Relaxed structures from a DFT study of Ti on Zn's site in ZnTe (F-43m)

They can include metastable forms and reference structures, such as a clean host or a free molecule. Learned potentials proposed many of the starting structures, and made any amorphous part.

A periodic cell (Te128TiZn127, charge +1, net moment 1 μB), relaxed in HSE06:
256
Lattice="-12.2927 12.2927 12.2927 12.2927 -12.2927 12.2927 12.2927 12.2927 -12.2927" pbc="T T T"
Zn 12.256 9.187 -9.187
Te 7.679 7.68 -7.68
Te 13.835 7.685 -7.685
Te 10.755 10.756 -7.672
Zn 6.142 6.142 -6.142
Zn 12.288 6.146 -6.145
Zn 9.209 9.209 -6.134
Zn 9.219 15.361 -6.14
Te 7.685 4.61 -4.609
Te 13.828 4.613 -4.613
Te 4.608 7.681 -4.608
Te 10.757 7.683 -4.608
Te 7.68 10.756 -4.607
Te 4.607 13.83 -4.607
Zn 6.159 3.071 -3.071
Zn 12.292 3.075 -3.075
Zn 18.418 3.086 -3.086
Zn 9.22 6.145 -3.07
Zn 3.073 6.153 -3.068
Zn 15.36 6.151 -3.076
Zn 6.144 9.218 -3.069
Zn 12.29 9.219 -3.068
Zn 3.072 12.291 -3.071
Zn 9.217 12.29 -3.068
Zn 6.148 15.362 -3.074
Zn 3.083 18.427 -3.083
Te 1.587 1.552 -1.553
Te 7.692 1.537 -1.537
Te 13.826 1.538 -1.538
Te 19.952 1.541 -1.541
Te 4.621 4.616 -1.539
Te 10.758 4.611 -1.537
Te 16.895 4.614 -1.538
Te 1.538 7.687 -1.536
Te 7.685 7.685 -1.537
Te 13.828 7.685 -1.536
Te 4.61 10.756 -1.536
Te 10.756 10.757 -1.535
Te 1.537 13.828 -1.536
Te 7.682 13.829 -1.536
Te 4.612 16.9 -1.537
Te 1.538 19.965 -1.536
Ti 0 0 0
Zn 6.17 0 0
Zn 12.292 0 0
Zn 18.414 0 0
Zn 3.122 3.114 0.039
Zn 9.227 3.076 0.003
Zn 15.358 3.076 -0.002
Zn 21.463 3.115 -0.038
Zn 12.292 6.148 0
Zn 0 6.165 0
Zn 6.157 6.154 0.007
Zn 18.428 6.154 -0.006
Zn 3.076 9.224 0.003
Zn 9.22 9.221 0.002
Zn 0 12.293 0
Zn 6.146 12.293 0
Zn 3.076 15.361 -0.002
Zn 0 18.42 0
Te 7.692 -1.537 1.537
Te 13.826 -1.538 1.538
Te 19.952 -1.541 1.541
Te 4.633 1.541 1.541
Te 10.759 1.538 1.538
Te 16.893 1.537 1.537
Te 1.538 4.62 1.536
Te 7.69 4.614 1.538
Te 13.827 4.611 1.537
Te 19.964 4.616 1.539
Te -1.538 7.687 1.536
Te 4.612 7.685 1.537
Te 10.757 7.685 1.536
Te 1.537 10.757 1.536
Te 7.682 10.756 1.536
Te -1.537 13.828 1.536
Te 4.61 13.829 1.536
Te 1.538 16.898 1.537
Te -1.538 19.965 1.536
Te 1.587 -1.552 1.553
Te 22.998 1.552 1.553
Zn 6.159 -3.071 3.071
Zn 12.292 -3.075 3.076
Zn 18.418 -3.087 3.087
Zn 3.122 0.039 3.115
Zn 9.227 0.002 3.076
Zn 15.358 -0.003 3.076
Zn 21.463 -0.039 3.115
Zn 0.037 3.105 3.106
Zn 6.166 3.086 3.087
Zn 12.293 3.075 3.076
Zn 18.426 3.071 3.071
Zn 15.365 6.145 3.071
Zn 3.083 6.158 3.083
Zn 9.225 6.151 3.076
Zn 0.002 9.224 3.073
Zn 6.148 9.223 3.075
Zn 12.295 9.219 3.069
Zn -3.072 12.291 3.072
Zn 3.072 12.294 3.072
Zn 9.217 12.295 3.069
Zn -0.003 15.361 3.073
Zn 6.144 15.367 3.07
Zn -3.083 18.427 3.083
Zn 3.073 18.432 3.068
Te 7.685 -4.61 4.61
Te 13.828 -4.613 4.613
Te 4.621 -1.539 4.617
Te 10.758 -1.537 4.611
Te 16.895 -1.538 4.614
Te 1.538 1.536 4.621
Te 7.69 1.538 4.614
Te 13.827 1.537 4.611
Te 19.964 1.539 4.617
Te -1.542 4.607 4.607
Te 4.613 4.612 4.613
Te 10.757 4.613 4.613
Te 16.9 4.609 4.61
Te -4.609 7.681 4.608
Te 1.536 7.684 4.61
Te 7.684 7.685 4.611
Te 13.828 7.682 4.608
Te -1.536 10.756 4.608
Te 4.607 10.756 4.608
Te 10.755 10.756 4.606
Te -4.607 13.83 4.608
Te 1.535 13.829 4.608
Te 7.68 13.83 4.608
Te -1.536 16.901 4.61
Te 4.608 16.904 4.608
Zn 6.142 -6.142 6.142
Zn 12.288 -6.146 6.146
Zn 9.22 -3.071 6.145
Zn 12.292 0 6.148
Zn 15.365 3.07 6.145
Zn -6.143 6.142 6.142
Zn 0.004 6.147 6.147
Zn 12.297 6.145 6.146
Zn -3.068 9.217 6.142
Zn 3.072 9.222 6.148
Zn 9.219 9.225 6.14
Zn -6.136 12.286 6.138
Zn 0 12.293 6.145
Zn 6.135 12.299 6.138
Zn -3.073 15.363 6.148
Zn 3.067 15.369 6.142
Zn 3.073 -3.068 6.153
Zn 15.36 -3.076 6.152
Zn 0 0 6.166
Zn 6.157 0.006 6.155
Zn 18.428 -0.007 6.155
Zn 3.083 3.083 6.159
Zn 9.225 3.076 6.152
Zn 6.15 6.151 6.151
Te 7.679 -7.68 7.681
Te 13.835 -7.686 7.686
Te 4.608 -4.608 7.682
Te 10.757 -4.609 7.683
Te 1.538 -1.536 7.687
Te 7.686 -1.537 7.685
Te 13.828 -1.536 7.685
Te -1.538 1.536 7.687
Te 4.612 1.537 7.685
Te 10.757 1.536 7.685
Te -4.609 4.608 7.682
Te 1.536 4.61 7.685
Te 7.684 4.611 7.685
Te 13.828 4.608 7.683
Te -7.68 7.68 7.681
Te -1.535 7.679 7.68
Te 4.607 7.683 7.683
Te 10.75 7.685 7.686
Te -4.602 10.755 7.679
Te 1.534 10.756 7.682
Te 7.671 10.753 7.676
Te -7.671 13.832 7.676
Te -1.535 13.83 7.682
Te 4.602 13.83 7.679
Zn 12.256 -9.187 9.187
Zn 9.209 -6.135 9.21
Zn 6.144 -3.07 9.218
Zn 12.29 -3.069 9.22
Zn 3.076 0.002 9.225
Zn 9.22 0.001 9.222
Zn 0.002 3.073 9.224
Zn 6.148 3.074 9.223
Zn 12.295 3.068 9.22
Zn -3.067 6.141 9.217
Zn 3.072 6.148 9.223
Zn 9.219 6.14 9.225
Zn -6.126 9.206 9.206
Zn 0.001 9.217 9.218
Zn 6.133 9.221 9.222
Zn 12.329 9.187 9.187
Zn -9.171 12.254 9.178
Zn -3.065 12.29 9.217
Zn 3.065 12.295 9.217
Zn 9.17 12.331 9.178
Te 10.705 10.74 10.74
Te 10.755 -7.672 10.757
Te 7.68 -4.608 10.756
Te 4.61 -1.536 10.757
Te 10.756 -1.536 10.757
Te 1.537 1.536 10.757
Te 7.682 1.536 10.757
Te -1.536 4.608 10.757
Te 4.607 4.608 10.756
Te 10.755 4.605 10.757
Te -4.602 7.679 10.755
Te 1.534 7.681 10.756
Te 7.671 7.676 10.754
Te -7.66 10.752 10.752
Te -1.534 10.755 10.755
Te 4.6 10.755 10.756
Zn 3.072 -3.072 12.291
Zn 9.216 -3.068 12.29
Zn 0 0 12.293
Zn 6.146 0 12.293
Zn -3.072 3.071 12.292
Zn 3.072 3.071 12.294
Zn 9.216 3.068 12.295
Zn -6.136 6.138 12.286
Zn 0 6.145 12.293
Zn 6.135 6.138 12.299
Zn -9.171 9.178 12.254
Zn -3.065 9.217 12.29
Zn 3.065 9.217 12.295
Zn 9.171 9.178 12.331
Te 4.607 -4.608 13.83
Te 1.537 -1.536 13.829
Te 7.682 -1.536 13.829
Te -1.537 1.536 13.829
Te 4.61 1.536 13.829
Te -4.607 4.608 13.83
Te 1.535 4.608 13.829
Te 7.68 4.608 13.83
Te -7.672 7.676 13.832
Te -1.535 7.681 13.83
Te 4.602 7.679 13.831
Zn 9.219 -6.14 15.361
Zn 6.148 -3.075 15.363
Zn 3.076 -0.003 15.361
Zn -0.003 3.073 15.362
Zn 6.144 3.07 15.367
Zn -3.073 6.148 15.363
Zn 3.067 6.141 15.369
Te 4.612 -1.537 16.901
Te 1.538 1.536 16.898
Te -1.536 4.61 16.901
Te 4.608 4.608 16.904
Zn 3.083 -3.083 18.427
Zn 0 0 18.42
Zn -3.083 3.083 18.427
Zn 3.073 3.068 18.433
Te 1.538 -1.537 19.965
Te -1.538 1.536 19.965

A periodic cell (Te128TiZn127, net moment 2 μB), relaxed in r2SCAN:
256
Lattice="-12.2286 12.2286 12.2286 12.2286 -12.2286 12.2286 12.2286 12.2286 -12.2286" pbc="T T T"
Zn 12.234 9.195 -9.183
Zn 9.195 12.235 -9.184
Te 10.687 10.687 -7.643
Zn 15.273 9.14 -6.096
Zn 9.16 9.16 -6.111
Zn 12.201 12.201 -6.124
Zn 9.14 15.274 -6.096
Te 13.757 4.585 -4.587
Te 10.702 7.641 -4.587
Te 16.818 7.63 -4.575
Te 7.641 10.703 -4.587
Te 4.585 13.757 -4.587
Te 7.63 16.818 -4.575
Zn 9.176 6.113 -3.058
Zn 6.112 9.176 -3.058
Zn 12.226 9.171 -3.058
Zn 9.171 12.227 -3.058
Zn 18.362 3.04 -3.039
Zn 15.286 6.103 -3.048
Zn 6.102 15.287 -3.048
Zn 3.039 18.362 -3.039
Te 4.644 4.645 -1.577
Te 1.49 1.491 -1.485
Te 7.636 1.528 -1.525
Te 10.7 4.584 -1.528
Te 16.819 4.578 -1.526
Te 1.528 7.637 -1.525
Te 13.756 7.642 -1.53
Te 7.655 7.655 -1.532
Te 4.583 10.7 -1.528
Te 10.704 10.704 -1.529
Te 7.642 13.756 -1.53
Te 4.577 16.819 -1.526
Zn 3.11 3.11 -0.186
Zn 12.234 0.001 0.001
Zn 18.365 0.003 0.003
Zn 9.175 3.053 -0.002
Zn 15.288 3.054 0.003
Zn 6.142 6.142 0.014
Zn 12.228 6.115 0.003
Zn 18.343 6.108 0.003
Zn 3.052 9.175 -0.002
Zn 9.179 9.179 0.005
Zn 15.283 9.17 0.002
Zn 0.001 12.235 0.001
Zn 6.115 12.228 0.003
Zn 3.054 15.288 0.003
Zn 9.17 15.283 0.002
Zn 6.108 18.343 0.003
Zn 0.003 18.365 0.003
Ti 1.367 1.367 1.366
Te 1.491 -1.484 1.491
Te 7.636 -1.525 1.528
Te -1.484 1.491 1.49
Te 4.533 1.51 1.51
Te 10.702 1.529 1.529
Te 16.817 1.526 1.526
Te 1.509 4.534 1.51
Te 7.634 4.572 1.529
Te 13.758 4.587 1.529
Te 19.875 4.576 1.525
Te -1.525 7.637 1.528
Te 4.572 7.635 1.529
Te 10.696 7.64 1.532
Te 1.529 10.703 1.529
Te 7.64 10.697 1.532
Te 13.755 10.698 1.532
Te 4.587 13.758 1.529
Te 10.698 13.755 1.532
Te 1.526 16.817 1.526
Te 4.576 19.876 1.525
Zn 18.362 -3.039 3.04
Zn -3.039 18.362 3.04
Zn 3.11 -0.186 3.11
Zn 9.175 -0.002 3.052
Zn 15.288 0.003 3.054
Zn -0.186 3.11 3.11
Zn 6.092 3.059 3.058
Zn 12.231 3.06 3.06
Zn 18.339 3.056 3.056
Zn 3.058 6.092 3.058
Zn 9.168 6.108 3.061
Zn 15.282 6.12 3.062
Zn -0.002 9.175 3.052
Zn 6.108 9.168 3.061
Zn 12.224 9.173 3.067
Zn 3.06 12.231 3.06
Zn 9.172 12.224 3.067
Zn 0.003 15.288 3.054
Zn 6.119 15.282 3.062
Zn 3.056 18.339 3.056
Te 1.51 1.51 4.534
Te 13.757 -4.587 4.585
Te 4.645 -1.578 4.645
Te 10.7 -1.527 4.583
Te 16.819 -1.526 4.578
Te 7.634 1.529 4.572
Te 13.758 1.529 4.587
Te 19.875 1.525 4.576
Te -1.578 4.645 4.645
Te 4.587 4.587 4.587
Te 10.702 4.587 4.587
Te 16.812 4.585 4.585
Te 1.529 7.634 4.572
Te 7.641 7.642 4.583
Te 13.757 7.647 4.593
Te -1.528 10.7 4.583
Te 4.587 10.702 4.587
Te 10.701 10.701 4.596
Te -4.587 13.757 4.585
Te 1.529 13.758 4.587
Te 7.647 13.757 4.593
Te -1.526 16.819 4.578
Te 4.585 16.812 4.585
Te 1.525 19.876 4.576
Zn 9.176 -3.058 6.112
Zn 15.286 -3.048 6.102
Zn 6.142 0.015 6.142
Zn 12.228 0.003 6.115
Zn 18.343 0.003 6.108
Zn 3.058 3.058 6.092
Zn 9.168 3.061 6.108
Zn 15.282 3.062 6.119
Zn 0.014 6.142 6.142
Zn 6.124 6.124 6.124
Zn 12.223 6.125 6.125
Zn 18.331 6.117 6.116
Zn -3.058 9.176 6.112
Zn 3.061 9.168 6.108
Zn 9.17 9.17 6.126
Zn 0.003 12.228 6.115
Zn 6.125 12.223 6.125
Zn -3.049 15.286 6.103
Zn 3.062 15.282 6.12
Zn 0.003 18.343 6.108
Zn 6.116 18.332 6.116
Te 10.702 -4.587 7.641
Te 16.818 -4.575 7.63
Te 1.528 -1.525 7.637
Te 13.756 -1.53 7.642
Te -1.525 1.528 7.637
Te 4.572 1.529 7.634
Te 10.696 1.532 7.64
Te 1.529 4.572 7.634
Te 7.641 4.583 7.642
Te 13.757 4.593 7.647
Te 4.582 7.642 7.642
Te 10.701 7.649 7.648
Te 16.805 7.643 7.643
Te -4.587 10.702 7.641
Te 1.532 10.697 7.64
Te 7.648 10.701 7.648
Te -1.53 13.756 7.642
Te 4.592 13.757 7.647
Te -4.575 16.818 7.63
Te 7.643 16.805 7.643
Te 7.655 -1.532 7.655
Te -1.532 7.655 7.655
Te 13.742 10.7 7.67
Te 10.7 13.743 7.67
Zn 15.273 -6.096 9.14
Zn -6.096 15.274 9.14
Zn 12.234 -9.183 9.194
Zn 9.16 -6.11 9.16
Zn 6.112 -3.058 9.176
Zn 12.226 -3.058 9.171
Zn 3.052 -0.002 9.175
Zn 9.179 0.006 9.179
Zn 15.283 0.002 9.17
Zn -0.002 3.053 9.175
Zn 6.107 3.061 9.168
Zn 12.224 3.067 9.172
Zn -3.058 6.113 9.176
Zn 3.061 6.108 9.168
Zn 9.17 6.126 9.17
Zn -6.111 9.16 9.16
Zn 0.005 9.179 9.179
Zn 6.126 9.17 9.17
Zn 12.131 9.236 9.235
Zn 9.235 12.131 9.235
Zn -9.183 12.234 9.195
Zn -3.058 12.227 9.171
Zn 3.067 12.224 9.172
Zn 0.002 15.283 9.17
Te 10.687 -7.643 10.687
Te 7.641 -4.587 10.702
Te 4.583 -1.527 10.7
Te 10.704 -1.528 10.704
Te 1.529 1.529 10.703
Te 7.64 1.532 10.697
Te 13.755 1.532 10.698
Te -1.528 4.584 10.7
Te 4.587 4.587 10.702
Te 10.701 4.596 10.701
Te -4.587 7.641 10.702
Te 1.532 7.64 10.697
Te 7.648 7.649 10.701
Te 13.742 7.67 10.7
Te -7.643 10.687 10.687
Te -1.529 10.704 10.704
Te 4.596 10.702 10.701
Te 7.67 13.742 10.7
Te 1.531 13.755 10.698
Te 10.809 10.81 10.81
Zn 9.235 9.236 12.131
Zn 9.195 -9.183 12.234
Zn 12.201 -6.124 12.201
Zn 9.171 -3.058 12.227
Zn 0.001 0.001 12.235
Zn 6.115 0.003 12.228
Zn 3.06 3.06 12.231
Zn 9.172 3.067 12.224
Zn 0.003 6.115 12.228
Zn 6.125 6.125 12.223
Zn -9.184 9.195 12.234
Zn -3.058 9.171 12.227
Zn 3.067 9.173 12.224
Zn -6.124 12.201 12.201
Te 10.7 7.67 13.742
Te 7.67 10.7 13.742
Te 4.585 -4.587 13.757
Te 7.642 -1.53 13.756
Te 4.587 1.529 13.758
Te 10.698 1.532 13.755
Te -4.587 4.585 13.757
Te 1.529 4.587 13.758
Te 7.647 4.593 13.757
Te -1.53 7.642 13.756
Te 4.592 7.648 13.757
Te 1.531 10.698 13.755
Zn 9.14 -6.096 15.273
Zn 6.102 -3.048 15.286
Zn 3.054 0.003 15.288
Zn 9.17 0.002 15.283
Zn 0.003 3.054 15.288
Zn 6.119 3.062 15.282
Zn -3.048 6.103 15.286
Zn 3.062 6.12 15.282
Zn -6.096 9.14 15.273
Zn 0.002 9.171 15.283
Te 7.63 -4.575 16.818
Te 4.577 -1.526 16.819
Te 1.526 1.526 16.817
Te -1.526 4.578 16.819
Te 4.585 4.585 16.812
Te -4.575 7.63 16.818
Te 7.643 7.643 16.805
Zn 6.108 0.003 18.343
Zn 3.056 3.056 18.339
Zn 0.003 6.108 18.343
Zn 6.116 6.117 18.332
Zn 3.039 -3.039 18.362
Zn 0.003 0.003 18.365
Zn -3.039 3.04 18.362
Te 4.576 1.525 19.875
Te 1.525 4.577 19.875

A periodic cell (Te128TiZn127, net moment 2 μB), relaxed in HSE06:
256
Lattice="-12.2927 12.2927 12.2927 12.2927 -12.2927 12.2927 12.2927 12.2927 -12.2927" pbc="T T T"
Zn 12.294 9.19 -9.19
Zn 9.192 12.295 -9.191
Te 7.684 7.683 -7.683
Te 13.834 7.662 -7.662
Te 10.755 10.755 -7.681
Te 7.663 13.835 -7.663
Zn 6.147 6.147 -6.148
Zn 12.29 6.133 -6.135
Zn 9.219 9.219 -6.145
Zn 6.135 12.291 -6.134
Te 7.686 4.611 -4.613
Te 13.829 4.601 -4.603
Te 4.612 7.687 -4.612
Te 10.756 7.682 -4.609
Te 7.683 10.756 -4.609
Te 4.603 13.83 -4.602
Zn 6.151 3.075 -3.076
Zn 12.291 3.067 -3.069
Zn 18.438 3.072 -3.074
Zn 9.221 6.146 -3.073
Zn 15.364 6.144 -3.072
Zn 3.076 6.152 -3.075
Zn 6.148 9.221 -3.073
Zn 12.293 9.219 -3.074
Zn 3.069 12.292 -3.069
Zn 9.22 12.293 -3.074
Zn 6.145 15.365 -3.071
Zn 3.073 18.437 -3.073
Te 1.605 1.605 -1.605
Te 7.681 1.536 -1.536
Te 13.829 1.533 -1.535
Te 19.975 1.537 -1.538
Te 4.63 4.63 -1.542
Te 10.755 4.608 -1.536
Te 16.901 4.609 -1.537
Te 1.537 7.683 -1.537
Te 7.69 7.689 -1.538
Te 13.828 7.682 -1.537
Te 4.61 10.756 -1.536
Te 10.758 10.758 -1.538
Te 1.535 13.83 -1.534
Te 7.684 13.829 -1.536
Te 4.61 16.901 -1.535
Te 1.538 19.974 -1.537
Ti 0.001 0.001 0
Zn 6.145 0.001 0.002
Zn 12.292 -0.001 0.001
Zn 18.439 0 0
Zn 3.102 3.103 -0.001
Zn 9.218 3.073 0
Zn 15.366 3.072 0
Zn 0 6.147 0
Zn 12.292 6.145 -0.001
Zn 6.159 6.158 0.002
Zn 3.074 9.219 0
Zn 9.224 9.223 0.001
Zn 0 12.292 0
Zn 6.147 12.292 0
Zn 3.073 15.365 0.001
Zn 0 18.439 0.001
Te 7.681 -1.536 1.538
Te 13.83 -1.535 1.535
Te 19.974 -1.537 1.539
Te 4.611 1.539 1.539
Te 10.754 1.534 1.536
Te 16.902 1.536 1.537
Te 1.538 4.612 1.538
Te 7.684 4.61 1.537
Te 13.829 4.608 1.535
Te -1.538 7.683 1.536
Te 4.611 7.684 1.536
Te 10.757 7.683 1.536
Te 1.535 10.754 1.535
Te 7.684 10.756 1.537
Te -1.536 13.829 1.535
Te 4.61 13.829 1.536
Te 1.536 16.902 1.538
Te -1.538 19.974 1.538
Te 1.604 -1.604 1.605
Te -1.604 1.606 1.605
Zn 6.151 -3.075 3.078
Zn 12.291 -3.068 3.07
Zn 18.438 -3.074 3.074
Zn 3.101 -0.001 3.102
Zn 9.218 0 3.075
Zn 15.366 0 3.074
Zn -0.002 3.103 3.103
Zn 6.148 3.075 3.075
Zn 12.293 3.068 3.069
Zn 18.433 3.075 3.075
Zn 3.074 6.149 3.074
Zn 9.221 6.145 3.072
Zn 15.364 6.146 3.072
Zn -3.077 6.153 3.075
Zn -0.001 9.219 3.073
Zn 6.146 9.22 3.072
Zn 12.293 9.219 3.073
Zn -3.07 12.291 3.068
Zn 3.069 12.292 3.069
Zn 9.22 12.292 3.074
Zn 0 15.365 3.073
Zn 6.147 15.364 3.073
Zn -3.073 18.437 3.074
Zn 3.075 18.432 3.077
Te 7.686 -4.612 4.613
Te 13.83 -4.602 4.603
Te 4.628 -1.541 4.631
Te 10.755 -1.535 4.61
Te 16.902 -1.536 4.611
Te 1.538 1.539 4.613
Te 7.683 1.537 4.612
Te 13.829 1.535 4.61
Te -1.543 4.631 4.63
Te 4.609 4.611 4.61
Te 10.755 4.602 4.603
Te 16.898 4.612 4.612
Te -4.614 7.686 4.612
Te 1.536 7.684 4.61
Te 7.681 7.68 4.606
Te 13.829 7.681 4.608
Te -1.537 10.755 4.609
Te 4.603 10.755 4.603
Te 10.757 10.755 4.61
Te -4.604 13.829 4.602
Te 1.535 13.828 4.609
Te 7.683 13.829 4.609
Te -1.537 16.9 4.61
Te 4.612 16.897 4.613
Zn 6.147 -6.148 6.148
Zn 12.29 -6.134 6.135
Zn 9.22 -3.072 6.148
Zn 15.365 -3.071 6.146
Zn 0 0.001 6.147
Zn 12.292 0 6.147
Zn 3.073 3.076 6.149
Zn 9.22 3.072 6.147
Zn 15.364 3.072 6.147
Zn -6.149 6.147 6.148
Zn 6.146 6.146 6.146
Zn 12.295 6.134 6.135
Zn -3.074 9.221 6.147
Zn 3.071 9.22 6.146
Zn 9.218 9.217 6.141
Zn -6.136 12.29 6.134
Zn -0.001 12.291 6.146
Zn 6.135 12.294 6.134
Zn -3.073 15.364 6.145
Zn 3.072 15.362 6.147
Zn 3.075 -3.076 6.153
Zn 6.157 0.002 6.159
Zn -3.076 3.077 6.152
Zn 0.001 6.16 6.159
Te 7.683 -7.684 7.683
Te 13.835 -7.662 7.662
Te 4.611 -4.613 7.687
Te 10.756 -4.608 7.683
Te 1.536 -1.536 7.683
Te 7.689 -1.537 7.69
Te 13.829 -1.537 7.684
Te -1.537 1.538 7.683
Te 4.609 1.538 7.685
Te 10.757 1.537 7.684
Te -4.613 4.613 7.687
Te 1.536 4.612 7.685
Te 7.681 4.607 7.682
Te 13.829 4.608 7.683
Te -7.684 7.683 7.684
Te -1.539 7.691 7.69
Te 4.606 7.681 7.681
Te 10.751 7.663 7.664
Te -4.61 10.756 7.682
Te 1.536 10.756 7.684
Te 7.664 10.751 7.663
Te -7.664 13.834 7.663
Te -1.538 13.827 7.683
Te 4.609 13.828 7.682
Zn 12.295 -9.189 9.19
Zn 9.219 -6.146 9.219
Zn 6.146 -3.073 9.221
Zn 12.293 -3.073 9.22
Zn 3.072 0.001 9.219
Zn 9.223 0.001 9.224
Zn -0.001 3.075 9.22
Zn 6.145 3.073 9.221
Zn 12.293 3.073 9.22
Zn -3.074 6.148 9.222
Zn 3.072 6.147 9.221
Zn 9.218 6.141 9.218
Zn -6.146 9.219 9.22
Zn 0 9.224 9.224
Zn 6.142 9.217 9.218
Zn 12.293 9.19 9.19
Zn -9.19 12.294 9.191
Zn -3.075 12.292 9.22
Zn 3.073 12.291 9.22
Zn 9.192 12.291 9.191
Te 10.689 10.688 10.688
Te 10.755 -7.681 10.755
Te 7.681 -4.609 10.756
Te 4.608 -1.536 10.755
Te 10.757 -1.538 10.758
Te 1.534 1.536 10.755
Te 7.682 1.537 10.757
Te -1.537 4.611 10.757
Te 4.602 4.604 10.756
Te 10.756 4.61 10.757
Te -4.61 7.683 10.758
Te 1.536 7.684 10.757
Te 7.664 7.663 10.752
Te -7.682 10.755 10.756
Te -1.539 10.758 10.758
Te 4.61 10.756 10.756
Zn 9.19 -9.19 12.294
Zn 6.133 -6.135 12.29
Zn 3.068 -3.07 12.291
Zn 9.218 -3.074 12.292
Zn 0 0 12.292
Zn 6.145 0 12.292
Zn -3.069 3.07 12.292
Zn 3.068 3.07 12.294
Zn 9.219 3.074 12.293
Zn -6.135 6.135 12.292
Zn -0.001 6.148 12.293
Zn 6.134 6.135 12.295
Zn -9.191 9.19 12.296
Zn -3.075 9.22 12.294
Zn 3.073 9.22 12.293
Zn 9.191 9.192 12.292
Te 7.662 -7.663 13.834
Te 4.602 -4.604 13.829
Te 1.534 -1.535 13.829
Te 7.682 -1.537 13.828
Te -1.535 1.535 13.83
Te 4.608 1.536 13.829
Te -4.603 4.603 13.831
Te 1.535 4.61 13.83
Te 7.682 4.609 13.829
Te -7.664 7.663 13.836
Te -1.538 7.684 13.83
Te 4.608 7.683 13.829
Zn 6.144 -3.072 15.364
Zn 3.073 0 15.365
Zn 0 3.074 15.366
Zn 6.146 3.072 15.364
Zn -3.072 6.146 15.366
Zn 3.072 6.148 15.365
Te 4.609 -1.537 16.901
Te 1.537 1.537 16.902
Te -1.537 4.611 16.902
Te 4.612 4.612 16.898
Zn 3.073 -3.074 18.437
Zn 0 0 18.439
Zn -3.073 3.073 18.437
Zn 3.076 3.076 18.433
Te 1.538 -1.538 19.974
Te -1.537 1.538 19.974
